rutile GeO2 (space group P42/mnm), Os on Ge's site, charge 0, spin 1, about D2h symmetry, nucleus: Ge with 6 O at 1.86 to 1.91 Å, 3.46 Å from the atom with the most spin, mean of 4 alike by PBEsol on HSE06 geometries → quadrupole coupling eQVzz/h of ⁷³Ge 16.0 MHz, net spin on the atom (in its Voronoi cell) 0.005 electrons